Calculated properties

## Ag$_{2}$BaSb$_{2}$ (P4/nmm)
r2SCAN+rVV10 results
real part of the relative permittivity at 633 nm: 11
imaginary permittivity ε″ at 633 nm: 9.4

## AuBi$_{2}$Pd$_{4}$ (C2/m)
DFT (r2SCAN) results
ρ × λ (worst axis): 22.8 ×10⁻¹⁶ Ω m²

## AsCuGeZr (P4/nmm)
DFT (r2SCAN) results
mean ε2 over 800–2500 nm (interband only, no Drude term): 30

## Co$_{3}$Li$_{2}$N$_{3}$Na$_{3}$ (P$\bar{6}$2m)
DFT (r2SCAN) results
d$_{NN}$(Co–N): 1.75 angstrom
d$_{NN}$(Li–N): 2.21 angstrom
d$_{NN}$(Na–N): 2.49 angstrom

## Ba2Nd2Fe4O11 (Cmmm)
r2SCAN+U results
electron occupation of the 5p subshell per barium atom: 5.9
barium 5p band centre (filled states only, valence band top at zero): -11.30 eV
electron occupation of the 5d subshell per neodymium atom: 1.2
neodymium 5d band centre (filled states only, valence band top at zero): -2.98 eV
electron occupation of the 3d subshell per iron atom: 5.7
iron 3d band centre (filled states only, valence band top at zero): -5.48 eV

## ErLiSe$_{2}$ (R$\bar{3}$m)
GW (G₀W₀@r2SCAN) results
remark: 4f levels left out
theoretical band gap: 3.22 eV

## AuGa$_{3}$In (P2$_{1}$/m)
DFT (r2SCAN) results
N(E$_{F}$): 0.35 per eV per atom

## MnSe$_{3}$SnV (Cmcm)
DFT (r2SCAN) results
electron occupation of the 3d subshell per manganese atom: 5.4
normalized first moment of the occupied Mn 3d projected density of states about E$_{F}$: -3.32 eV
electron occupation of the 5s subshell per tin atom: 1.6
normalized first moment of the occupied Sn 5s projected density of states about E$_{F}$: -7.06 eV
electron occupation of the 5p subshell per tin atom: 2.3
electron occupation of the 3d subshell per vanadium atom: 3.7

## Mg5Ga3 (I4/mcm)
DFT (r2SCAN) results
average Bader volume of Mg: 8.2 Å³
average Bader volume of Ga: 39.8 Å³

## TlBi4F13 (I-4)
r2SCAN shifted to the HSE06 gap with spin–orbit coupling results
E$_{onset}$ (direct absorption, α = 1/μm): 4.75 eV
theoretical absorption onset relative to the band gap: 0.08 eV
E$_{onset}$ (direct absorption, α = 10/μm): 5.78 eV
absorption coefficient at 589 nm from direct transitions: 0.00 per μm
theoretical maximum power conversion efficiency of a 0.5 μm thick solar cell from direct absorption: 0.0 %

## RhSe$_{4}$Y$_{5}$ (I4/mmm)
DFT (r2SCAN) results
N(E$_{F}$): 0.45 per eV per atom

## C$_{14}$H$_{8}$Cu$_{2}$N$_{6}$O (C2/c)
r2SCAN+rVV10 results
V$_{zz}$ at the Cu nucleus: -6.89 ×10²¹ V/m²
Cu-site field-gradient asymmetry parameter: 0.83
absolute value of eQV_zz/h at the copper nucleus: 36.6 MHz
Cu NQR frequency ν$_{NQR}$ (highest line): 20.3 MHz
V$_{zz}$ at the O nucleus: 13.2 ×10²¹ V/m²
O-site field-gradient asymmetry parameter: 0.15